CdZn2S2Se (P3m1) (+2.4% biaxial strain in the (0001) plane) was studied in DFT-PBEsol, where its lattice constant a equals 4.027 Å, its lattice constant c equals 9.689 Å, its density equals 4.715 g/cm³, its mean distance to the nearest neighbour equals 2.404 Å, its shortest distance from S to its first shell of neighbours equals 2.325 Å and its longest distance from S to its first shell of neighbours equals 2.511 Å.

Within DFT-PBE, Pt$_{2}$GeSi (Pmc2$_{1}$) (+1.5% biaxial strain parallel to (001)) is found to have a lattice constant a of 3.742 Å, a lattice constant b of 6.206 Å, a lattice constant c of 5.657 Å, a density of 12.41 g/cm³, a mean distance to the nearest neighbour of 2.456 Å and a shortest distance from Pt to its first shell of neighbours of 2.405 Å.

LuGaO$_{3}$ (P3m1) (-1.2% biaxial strain parallel to (0001)) was studied in DFT-PBEsol (remark: doubtful), where its lattice constant a equals 3.264 Å, its lattice constant c equals 6.457 Å and its mean distance to the nearest neighbour equals 1.958 Å.

Within DFT (r2SCAN), Hg$_{2}$AuBi (F-43m) (external pressure of 6 GPa) is found to have a lattice constant a of 7.093 Å, a density of 15.02 g/cm³, a mean distance to the nearest neighbour of 3.071 Å, a shortest distance from Au to its first shell of neighbours of 3.071 Å, a longest distance from Au to its first shell of neighbours of 3.071 Å and a change in volume of -7.501 %.

Within DFT-PBEsol, Fe$_{2}$InO$_{4}$ (R-3m) (spin polarization neglected) is found to have a lattice constant a of 3.215 Å, a lattice constant c of 25.06 Å, a density of 6.450 g/cm³ and a mean distance to the nearest neighbour of 1.932 Å. In experiments on Fe2InO4 ((1,1)-type, R-3m), a = 3.337 Å.

Within DFT-PBE, TaNbC$_{2}$ (P-6) (+0.75% [0001] uniaxial strain) is found to have a lattice constant a of 5.283 Å, a lattice constant c of 6.067 Å, a density of 10.12 g/cm³, a mean distance to the nearest neighbour of 2.169 Å, a shortest distance from Ta to its first shell of neighbours of 2.148 Å and a longest distance from Ta to its first shell of neighbours of 2.207 Å.

Within DFT-PBEsol, tetragonal perovskite lead titanate (+2% biaxial strain parallel to (001)) is found to have a lattice constant a of 3.952 Å, a mean distance to the nearest neighbour of 2.019 Å and a shortest distance from Pb to its first shell of neighbours of 2.533 Å. In the lab, unstrained PbTiO3 (tetragonal perovskite, P4mm) shows a = 3.903, c = 4.154 Å (293 K).

BiTeCl (P63mc) was studied in PBE+D3(BJ), where its lattice constant a equals 4.244 Å, its lattice constant c equals 12.46 Å, its density equals 6.357 g/cm³, its mean distance to the nearest neighbour equals 2.990 Å, its shortest distance from Bi to its first shell of neighbours equals 2.976 Å and its longest distance from Bi to its first shell of neighbours equals 3.019 Å. Experiment gives BiTeCl (P63mc) a = 4.241 Å.

Within DFT-PBEsol, WCrCN (I-4m2) is found to have a lattice constant a of 4.210 Å, a lattice constant c of 8.465 Å, a density of 11.59 g/cm³, a mean distance to the nearest neighbour of 2.065 Å, a shortest distance from C to its first shell of neighbours of 2.051 Å and a longest distance from C to its first shell of neighbours of 2.181 Å.

Within DFT-PBEsol, NbSnO$_{4}$ (Cmmm) (external pressure of 3 GPa) is found to have a lattice constant a of 6.742 Å, a lattice constant b of 6.859 Å, a lattice constant c of 3.074 Å, a density of 6.439 g/cm³ and a mean distance to the nearest neighbour of 2.021 Å.

SrCa4Co5 (P21/m) was studied in DFT-PBE, where its lattice constant a equals 5.773 Å, its lattice constant b equals 3.948 Å, its lattice constant c equals 20.42 Å and its β of the conventional cell equals 95.10 °.

Within DFT (r2SCAN), In$_{8}$AsPSb$_{6}$ (Imm2) (-0.75% [100] uniaxial strain) is found to have a lattice constant a of 9.006 Å, a lattice constant b of 9.089 Å, a lattice constant c of 12.90 Å, a density of 5.518 g/cm³, a mean distance to the nearest neighbour of 2.721 Å and a shortest distance from Sb to its first shell of neighbours of 2.786 Å.